Calculated properties

| Compound | Symmetry | Case | Theory | Remark | Result |
|---|---|---|---|---|---|
| Cu3AsS2.5Se1.5 | I-42m | random mixed crystal | r2SCAN meta-GGA | - | formation enthalpy -0.24 eV per atom |
| Y2ZnO4 | C2/m | Y vacancy (V(Y)), Wyckoff position 4i (0.11, 0, 0.45), at the chemical potential limit that most favours the defect | r²SCAN with HSE06 band edges | - | formation energy in the +3 charge state with the Fermi level at the valence band maximum 3.66 eV; formation energy in the 0 charge state with the Fermi level at the valence band maximum 4.71 eV; formation energy in the -1 charge state with the Fermi level at the valence band maximum 5.91 eV; formation energy in the -2 charge state with the Fermi level at the valence band maximum 7.45 eV; formation energy in the -3 charge state with the Fermi level at the valence band maximum 9.42 eV |
| InGaSeS | P3m1 | - | r²SCAN+rVV10 | - | E_exf 15.1 meV/Å²; E_exf per atom 47 meV per atom; exfoliation energy from a more stable stacking 15.6 meV/Å²; vacuum level shift ΔE_vac across the layer 0.08 eV; layer height h from lowest to highest nucleus 4.99 Å |
| cubic Sc2O3 | Ia-3 | F on O's site next to interstitial H | HSE06 hybrid DFT | - | metastable charge-state transition level (2+/1+) referenced to the VBM 5.20 eV; metastable charge-state transition level (2+/1+) under the CBM 0.50 eV; metastable charge-state transition level (1+/0) referenced to the VBM 1.79 eV; metastable charge-state transition level (1+/0) under the CBM 3.91 eV |
| CrRh2Te4 | C2/m | (1 0 0) face, terminated by half a layer of Cr, with 2 Te beneath | r2SCAN meta-GGA | - | local magnetic moment of the topmost Cr atoms 3.91 μB |
| B20 PtAl | P213 | (110) surface, ending in Al over PtAl | r2SCAN meta-GGA | - | directionally averaged tensile surface stress 2.1 N/m |
| Ba2Ge | Pnma | N incorporated on the Ge sublattice (N(Ge)), under the most favorable growth conditions for the defect | r²SCAN with HSE06 band edges | further charges may be stable | formation energy in the +1 charge state with the Fermi level at the valence band maximum 1.02 eV; formation energy in the 0 charge state with the Fermi level at the valence band maximum 1.33 eV; formation energy in the -1 charge state with the Fermi level at the valence band maximum 2.18 eV |
| α-quartz GeO2 | P3121 | Y on Ge's site | HSE06 hybrid DFT | Y_Ge can rearrange into a lower defect; the host may rearrange around Y_Ge(+1) | charge-state transition level (1+/0) referenced to the VBM 1.12 eV; charge-state transition level (1+/0) under the CBM 4.35 eV |